{"compound": "In2 Rh3 Y3", "space_group": "P63/mcm, #193", "system": "neutral vacant yttrium site, 32-atom cell", "method": "HSE12s", "N(E) within ~0.4 eV of E_F [states/eV per atom]": 0.506}
{"compound": "Ga1 Ge4 La2 Zn3", "space_group": "C222, #21", "system": "barium replacing lanthanum, 1 in 6", "method": "DFT-PBEsol", "N(E) within ~0.4 eV of E_F [states/eV per atom]": 0.329}
{"compound": "ZrNb2N3", "space_group": "R32", "method": "DFT-r2SCAN", "N(E) within ~0.4 eV of E_F [states/eV per atom]": 0.330}
{"compound": "Ta3Ir", "space_group": "Pm-3n", "method": "DFT-r2SCAN", "N(E) within ~0.4 eV of E_F [states/eV per atom]": 0.485}
{"compound": "InBi", "space_group": "P4/nmm", "method": "OFR2", "N(E) within ~0.4 eV of E_F [states/eV per atom]": 0.343}
{"compound": "LaAuZnAs2", "space_group": "P3m1", "system": "neutral As-on-Zn antisite, 45-atom cell", "method": "TASK", "N(E) within ~0.4 eV of E_F [states/eV per atom]": 0.135}
{"compound": "Sc4WRu5", "space_group": "P4/mmm", "method": "r2SCAN+SOC", "N(E) within ~0.4 eV of E_F [states/eV per atom]": 0.596}
{"compound": "Mo2 Ta1 W1", "space_group": "P4/mmm, #123", "system": "neutral tungsten antisite on the molybdenum site, 32-atom cell", "method": "r2SCAN+D3(BJ)-ATM", "N(E) within ~0.4 eV of E_F [states/eV per atom]": 0.441}
{"compound": "tetragonal SnO", "system": "molybdenum replacing tin, 1 in 16", "method": "DFT-r2SCAN", "N(E) within ~0.4 eV of E_F [states/eV per atom]": 0.078, "spin polarization near E_F [%]": 72.18, "total magnetization of the cell [Bohr magnetons]": 3.94}
{"compound": "ZrRuSb", "space_group": "F-43m", "system": "Pb substituting for Sb, 25% Pb", "method": "r2SCAN+SOC", "N(E) within ~0.4 eV of E_F [states/eV per atom]": 1.092}
{"compound": "Heusler MnCo2Ge", "system": "tantalum replacing germanium, 25% Ta", "method": "DFT-r2SCAN", "N(E) within ~0.4 eV of E_F [states/eV per atom]": 0.302, "spin polarization near E_F [%]": 60.06, "total magnetization of the cell [Bohr magnetons]": 21, "largest local spin magnetic moment μ_spin [Bohr magnetons]": 3.527}
{"compound": "Ag7 Ba3 Pd2", "space_group": "C2/m, #12", "system": "neutral silver self-interstitial, 36-atom cell", "method": "DFT-PBEsol", "N(E) within ~0.4 eV of E_F [states/eV per atom]": 0.460}
{"compound": "Ca1 Ge3 Rh6 Sb1", "space_group": "P-6m2, #187", "system": "tin replacing germanium, 1 in 9", "method": "HISS", "N(E) within ~0.4 eV of E_F [states/eV per atom]": 0.249}
{"compound": "Bi2 Ni1", "space_group": "Pa-3, #205", "system": "arsenic replacing bismuth, 1 in 16", "method": "DFT-HSE06", "N(E) within ~0.4 eV of E_F [states/eV per atom]": 0.375}
{"compound": "Ba1 Cu1 Pd1 Si1", "space_group": "R3m, #160", "system": "silver replacing copper, 25% Ag", "method": "DFT-r2SCAN", "N(E) within ~0.4 eV of E_F [states/eV per atom]": 0.445}
{"compound": "Ca1 Cu2 O3", "space_group": "Pmmn, #59", "system": "gold replacing copper, 1 in 16", "method": "DFT-PBEsol", "remark": "doubtful: the cells may differ in a second way, such as a distortion that only some of them made, so their differences needn't come from the stated change", "N(E) within ~0.4 eV of E_F [states/eV per atom]": 0.261}
{"compound": "Sb4 Ta5", "space_group": "I4/m, #87", "system": "neutral vacant tantalum site (13-fold site), 27-atom cell", "method": "HSEsol", "N(E) within ~0.4 eV of E_F [states/eV per atom]": 0.369}
{"compound": "C1 Cr1 N1 Zr1", "space_group": "R3m, #160", "system": "neutral vacant zirconium site, 28-atom cell", "method": "DFT-HSE06", "remark": "not the ground state", "N(E) within ~0.4 eV of E_F [states/eV per atom]": 0.148, "spin polarization near E_F [%]": 86.93, "total magnetization of the cell [Bohr magnetons]": 17, "largest local spin magnetic moment μ_spin [Bohr magnetons]": 2.678}
{"compound": "B3 Cu2 Rh4", "space_group": "Amm2, #38", "method": "DFT-PBEsol", "N(E) within ~0.4 eV of E_F [states/eV per atom]": 0.318}
{"compound": "Hf1 Rh6 Ti1", "space_group": "P4/mmm, #123", "system": "neutral vacant hafnium site, 32-atom cell", "method": "DFT-r2SCAN", "N(E) within ~0.4 eV of E_F [states/eV per atom]": 0.915}
{"compound": "C1 Zr2", "space_group": "P-3m1, #164", "system": "titanium replacing zirconium, 5.56% Ti", "method": "DFT-HSE06", "N(E) within ~0.4 eV of E_F [states/eV per atom]": 0.525}
{"compound": "Hf2 S6 Sn1 Te2 Ti1", "space_group": "Pm, #6", "method": "vdW-DF-cx", "N(E) within ~0.4 eV of E_F [states/eV per atom]": 0.237}
{"compound": "Ag8 Sc15 Ta1 Zn8", "space_group": "I4mm, #107", "method": "DFT-r2SCAN", "N(E) within ~0.4 eV of E_F [states/eV per atom]": 0.786}
{"compound": "Al3 Fe2 Si1", "space_group": "Fd-3m, #227", "system": "indium replacing iron, 1 in 8", "method": "DFT-r2SCAN", "remark": "doubtful: the average over energy may be far from the value at the Fermi level itself, and can even change the other way", "N(E) within ~0.4 eV of E_F [states/eV per atom]": 0.480}